Hf2GeSiSe2 (space group P-4m2) | DFT (PBEsol) | density: 9.499 g/cm³ | ⟨d_NN⟩: 2.685 angstrom | unit-cell parameter a: 3.621 angstrom | lattice parameter c: 8.209 angstrom | mean bond length between the Se site and its 4 nearest neighbours: 2.748 angstrom